Computed values

Compound	Theory	Remark	Result
BaMg<sub>2</sub>Sb<sub>2</sub>(0001) (P-3m1) on an Al<sub>2</sub>O<sub>3</sub>(0001) (R-3c) substrate	r²SCAN+rVV10	-	separation work 2.16 J m⁻²; shortest nearest-neighbor distance across the interface 2.24 Å; interface dipole Δ 0.838 eV
AgMo/SiO<sub>2</sub>	r²SCAN with HSE06 band edges	a learned potential made the glass; doubtful	hole barrier height 5.31 eV
As<sub>2</sub>O<sub>5</sub>(101) (P2<sub>1</sub>2<sub>1</sub>2<sub>1</sub>) with a Sn(110) (I4<sub>1</sub>/amd) overlayer	r²SCAN+rVV10 with HSE06 band edges	this method failed a lab check: a barrier's change between two metals on one substrate	electron barrier height 0.364 eV; hole barrier height 3.42 eV
Al(110) (Fm-3m) on a NbFeSb(110) (F-43m) substrate	r²SCAN+rVV10	-	shortest nearest-neighbor distance across the interface 2.30 Å; interface dipole Δ 0.171 eV
Al(111)–β-YF3-structured YF<sub>3</sub>(111) interface	r²SCAN+rVV10 with HSE06 band edges	-	electron barrier height 3.10 eV
InSiTe<sub>3</sub>(0001) (P-31m)/MgB<sub>7</sub>(001) (Imma) stack	r²SCAN+rVV10 with HSE06 band edges	-	VBO (InSiTe<sub>3</sub> relative to MgB<sub>7</sub>) 0.462 eV; CBO (InSiTe<sub>3</sub> relative to MgB<sub>7</sub>) -0.818 eV
ZrO<sub>2</sub>(111) (Fm-3m) with a Nb<sub>3</sub>Ge(111) (Pm-3n) overlayer	r²SCAN+rVV10 with HSE06 band edges	this method failed a lab check: a barrier's change between two metals on one substrate	electron barrier height 0.926 eV; hole barrier height 4.07 eV
bilayer with Bi<sub>2</sub>Te<sub>2</sub>S on top of BiTeCl	r²SCAN+rVV10	-	interlayer binding energy 10.6 meV Å⁻²; interface spacing 3.45 Å; interface dipole Δ -0.00453 eV